Calculated properties

compound	symmetry	case	theory	remark	result
Li5NbO5	C2/c	neutral O vacancy (site 2 of 3), 44-atom cell	hybrid DFT (HSE06)	-	mean outward shift of the defect site's first shell of neighbours 0.096 Å; largest shift of a host atom 0.166 Å
orthorhombic Ti$_2$Rh	Cmcm	neutral vacancy on the Rh sublattice (V$_\text{Rh}$), simulation box of 36 atoms	DFT (r2SCAN)	doubtful: the result may have an error that comes from the set-up or the analysis	mean outward shift of the defect site's first shell of neighbours -0.113 Å